DFT results

formula; symmetry; case; theory; remark; result
InP (indium monophosphide); F-43m, No. 216; under [111] uniaxial compressive stress; r2SCAN; -; "lateral strain ε_lat parallel to [1-10] at 12% axial shortening 3.2 %; lateral strain ε_lat parallel to [1-10] at 14% axial shortening 3.8 %; lateral strain ε_lat parallel to [1-10] at 16% axial shortening 4.4 %; lateral strain ε_lat parallel to [1-10] at 18% axial shortening 5.1 %; lateral strain ε_lat parallel to [1-10] at 20% axial shortening 5.8 %; lateral strain ε_lat parallel to [1-10] at 22% axial shortening 6.5 %"
TiN(110)/Pca2_1-Hf0.5Zr0.5O2(001)/TiN(110) heterostructure under short-circuit boundary conditions; -; 8 cation layers, ordered alloy, rock-salt TiN strained to match the film, abrupt interfaces, single domain, polarization referenced to cubic fluorite; PBEsol on r²SCAN+rVV10 geometries; the same calculation in HSE06 missed its lab check; "n-type SBH (polarization away from the interface) 1.66 eV; electron barrier height for polarization directed toward the interface 0.62 eV; hole SBH at the interface on the tail side of the polarization vector 2.34 eV; E_F − E_V at the interface that the polarisation points towards 3.39 eV"
water-induced Ge–Si bond scission in aqueous GeH2(OH)-SiH3 (a molecular model of SiGe); -; in neat water with 3 additional explicit waters, direct route without adduct formation; DLPNO-CCSD(T)/CBS//B3LYP-D4 plus ωB97M-V/SMD solvation; "this method missed its lab check; the change with temperature is unreliable; ωB97M-V's barriers for Ge and SiGe are far above those from measured etch rates"; "log₁₀(k_TST/s⁻¹) per bond (pure H₂O, 80 °C) -15.3; log₁₀(k_TST/s⁻¹) per bond (pure H₂O, 160 °C) -11.5"
ZrHCl2⁻ + H dissociation channel of electron attachment to an isolated ZrH2Cl2 molecule; -; -; PBE0-D3(BJ)//ωB97X-D3(BJ); "not checked against measurements; a ground state's spin is unsure"; thermodynamic threshold (T = 0 K) 1.54 eV